compound  symmetry  method  remark  enthalpy of formation [eV per atom]
cubic Zr6AgAu  Pm-3, cubic  DFT-HSE06  doubtful: it includes the strain energy of another functional's geometry  -0.16
Ti4WC2N3  R3m  PET-OMat-S (machine-learned potential)  -  -1.08
Mg2Pt9Ir  P4/mmm  TM  doubtful  -0.32
Hg2Zn4SeTe5  P3m1  vdW-DF-C09  -  -0.24
monoclinic Cu2CdSiS3Se  Cm, monoclinic  DFT-PBEsol  -  -0.50
Mn3AlB4  Pmmm  SevenNet-l3i5 (machine-learned potential)  doubtful: it relaxed to a cell whose proportions differ from the given one's by over 8%  -0.45
cubic ScWF6  Fm-3m, cubic  optB88-vdW  -  -3.03
orthorhombic Ba2SrSn3O9  Cmmm, orthorhombic  DFT-PBEsol  -  -2.33
monoclinic ordered TaReS3Te0.5Se0.5  Cm, monoclinic  DFT-r2SCAN  -  -0.79
tetragonal Zr2VAu  P4/mmm, tetragonal  RPA@r2SCAN  -  -0.23
tetragonal Fe5Co4Mn  P4/mmm, tetragonal  MACE-MPA-0 (machine-learned potential)  -  -0.02
tetragonal VWFe  P4/nmm, tetragonal  MACE-MPA-0 (machine-learned potential)  -  -0.06
cubic Ni2CoSn  F-43m, cubic  RPA@PBEsol  doubtful: it includes the strain energy of another functional's geometry  -0.04
trigonal NbV2S5Se  P3m1, trigonal  DFT-HSE06  doubtful: it includes the strain energy of another functional's geometry  -1.00
Sr2CuPAs  Cmc21  SevenNet-0 (machine-learned potential)  -  -0.84
rhombohedral Be2Zn5S4Se3  R3m, rhombohedral  DFT-r2SCAN  -  -0.92
rhombohedral ordered LiMg0.5Hg0.5N  R3m, rhombohedral  DFT-PBEsol  -  -0.20
monoclinic ordered Rh3Al2.5Ga1.5  Pm, monoclinic  DFT-PBEsol  -  -0.81
rhombohedral Y6IrSe12  R-3, rhombohedral  MACE-MPA-0 (machine-learned potential)  -  -1.43
ScTiPbN  P-3m1  PET-MAD-S 1.6 (machine-learned potential)  -  -1.19
orthorhombic CuInSbO4  Imma, orthorhombic  DFT-HSE06  doubtful: it includes the strain energy of another functional's geometry  -1.05
hexagonal Ti4MoCN2  P-6m2, hexagonal  MACE-MPA-0 (machine-learned potential)  -  -1.00
tetragonal Pt5PbGe  P4/mmm, tetragonal  PET-OMAD-S (machine-learned potential)  -  -0.22
monoclinic Hf2Mo  C2/m, monoclinic  rMS-RPBEl  doubtful: it includes the strain energy of another functional's geometry  -0.05